Calculated properties

Fe2SeS, sheet by SevenNet-0 (machine-learned potential) (remark: doubtful: the cell and its end members may not have kept one structure) → energy of mixing from FeS and FeSe as such sheets -26.60 meV/atom
CdInGaSe<sub>4</sub> (No. 82), lead replacing gallium (Pb<sub>Ga</sub>), substituted fraction x = 1/5 by AM05 (remark: doubtful: the moment doesn't fit the electron count, so bands are partly filled on this k-mesh) → net spin moment of the cell 0.749 μB, largest spin moment on one atom 0.092 μB